Calculated properties

At the WC level, alpha-sodium hydroxide (-1.5% uniaxial strain along [100], other dimensions held) shows an electron effective mass m* of 0.49 m₀.
According to PBE, the Tb-Co-Cd compound Tb$_{10}$CoCd$_3$ [P6$_3$/mmc, no. 194] has a formation energy per atom of -0.21 eV/atom.
According to WC, Hg4SeSTe2 [P4/mmm, tetragonal] has a density of states N(E) averaged over approximately E$_F$ ± 0.2 eV of 0.560 states/eV per atom.
According to GW (G₀W₀@PBE), 2H-tin(IV) sulfide [P$\bar{3}$m1, no. 164] has a calculated minimum vertical band gap of 2.589 eV. In the lab, SnS2 (P-3m1) shows a smallest direct gap of 2.88 eV (CdI2 type, single crystal, forbidden direct transitions, optical absorption).